| compound | space group | system | functional | result |
|---|---|---|---|---|
| tungsten vanadium chromium nitride WV2CrN4 | P-3m1 | - | SevenNet-0 (machine-learned potential) | lowest optical phonon frequency at Γ (imaginary shown as negative) -91.85 cm^-1 |
| ordered Hf0.25Ti0.75O2 | P2/m | biaxially strained by -2.4% in the (001) plane | PET-MAD-S 1.6 (machine-learned potential) | cell volume per atom 10.7 A^3/atom |
| hafnium tin selenide HfSnSe4 | P-3m1 | biaxially strained by -1.6% in the (0001) plane | optB88-vdW | theoretical smallest direct gap 0.919 eV |
| Gd3Cu8Al intermetallic | P6_3/mmc | - | PBE+U | lattice parameter a 5.278 Å; lattice constant c 16.78 Å |